PBEsol run on GaAlPSb (Pmc21) finished: modulus of rigidity (Hill average) = 36.33 GPa, modulus of elasticity (Hill average) = 92.02 GPa, Poisson's ratio (Voigt–Reuss–Hill average) = 0.267, empirically estimated Vickers hardness = 5.485 GPa, longitudinal sound speed in the polycrystalline material = 5.174 km/s
PBEsol run on GeRuSi (Pnma) finished: cell volume per atom = 15 Å3/atom
HSE06+D3 run on C24H16S2 (P21/c), at 1.5 GPa finished: effective mass of electrons = 1.94 m_0
rVV10 run on Si2H7NS (Cc), +0.75% biaxial strain in the (001) plane finished: effective mass of electrons = 0.58 m_0